{"formula": "TlHF₂", "sg": "I4/mcm", "case": "(100) facet, 5.9 Å thin film", "xc": "PET-MAD-S 1.6 (machine-learned potential)", "γ_surf [J/m²]": 0.19}
{"formula": "RuAl₆Si₂", "sg": "P6̄2m", "case": "(101̄0) facet, 5.8 Å thin film", "xc": "MS1", "remark": "doubtful: it includes the strain energy of another functional's geometry", "γ_surf [J/m²]": 0.94}
{"formula": "AgCu₂Al₄", "sg": "I4mm", "case": "(100) facet, 4.1 Å thin film", "xc": "WC", "remark": "doubtful: the cell's symmetry or starting geometry may have kept it from a lower structure", "γ_surf [J/m²]": 1.42}
{"formula": "Mn₂Pd₆Ag", "sg": "C2/m", "case": "(100) facet, 8.2 Å thin film", "xc": "hybrid DFT (HSE06)", "remark": "not the ground state; doubtful: it includes the strain energy of another functional's geometry", "γ_surf [J/m²]": 1.59}